Calculated properties

LAK gives In4Ga2P3Sb3 (Cm) (-0.8% biaxial strain in the (001) plane) an average volume per atom of 29.2 Å³/atom.

DFT-PBEsol predicts that Pt2Bi intermetallic (P4/nmm) has a theoretical bandgap of 0.00 eV.

DFT-PBE gives BiAlPAs (Pmm2) an average Fermi velocity of 5.353 10⁵ m/s.

HSE06@PBE predicts that elpasolite Cs2LiLaCl6 (Fm-3m) (remark: doubtful: the result may have an error that comes from the set-up or the analysis) has a theoretical direct band gap of 8.268 eV.